DFT results

At the r2SCAN+rVV10 shifted to the HSE06 gap level, Pu(HPO3)2 [P-3m1] shows a refractive index at 589 nm (across c) of 1.78 and a refractive index at 589 nm (along c) of 1.67. At the r2SCAN+rVV10 shifted to the HSE06 gap level, K₃Ce₂TmS₆ [C2/m] shows a refractive index at 589 nm (perpendicular to the ab plane) of 1.99, a refractive index at 589 nm (at 30° from a) of 2.10 and a refractive index at 589 nm (at 30° from b) of 2.10. According to r2SCAN shifted to the HSE06 gap, KLi₂Sc₃S₆ [C2/m] has a refractive index at 589 nm (at 34° from c) of 2.35, a refractive index at 589 nm (along b) of 2.56 and a refractive index at 589 nm (at 51° from a) of 2.56. According to r2SCAN shifted to the HSE06 gap, MgIn₂F₄ [C2/c] has a refractive index at 589 nm (along b) of 2.15, a refractive index at 589 nm (at 42° from c) of 2.25 and a refractive index at 589 nm (at 39° from a) of 2.84.